DFT results

Calculations on the ligand transfer F* + SiHCl(CH3)2 → H* + SiFCl(CH3)2, which hands H to a top Si atom (originally bonded to 3 O and 1 F) on amorphous SiO2 with 4.1 F per nm² (1.45 nm² cell) with transition-state theory on RPBE//r2SCAN+rVV10 (remark: r2SCAN+rVV10 missed its lab check on barriers; one patch of a glass that a learned potential made; the surface is metastable, as it has a lower form) yield a log10 of the rate per vacant site in s⁻¹ for barrier crossing from the gas phase, 1 Torr and 150 °C of -23.7, a log10 of the rate per vacant site in s⁻¹ for barrier crossing from the gas phase, 1 Torr and 250 °C of -19.1 and a log10 of the rate per vacant site in s⁻¹ for barrier crossing from the gas phase, 1 Torr and 350 °C of -15.9.